DFT results

InGaZnO4 (space group P2/m), vacancy of Ga next to a vacancy of O, with its cations ordered, on the O site with 2 Ga + 2 Zn neighbours at a mean 1.99 Å, net spin 1 μB at charge +2 and 2 μB at charge +1, in a metastable form at charge +2 by HSE06 + one-dimensional multiphonon theory (remark: may be a broken-symmetry spin state; one charge is never the lowest (negative U); other routes probably dominate; such values missed their lab check badly, and real capture can be far faster) -> electron capture cross section by direct multiphonon emission at 300 K for the defect in charge state +2 5e-24 cm², electron capture cross section by direct multiphonon emission at 450 K for the defect in charge state +2 7.7e-23 cm², nonradiative electron capture coefficient at 300 K, direct multiphonon emission, for a center initially in charge state +2 1.2e-16 cm³/s, Eσ for electron capture near 300 K, initial charge state q = +2 0.15 eV, direct nonradiative multiphonon hole capture cross section at T = 300 K, initial charge state +1 5e-22 cm², direct nonradiative multiphonon hole capture cross section at T = 150 K, initial charge state +1 7.3e-24 cm²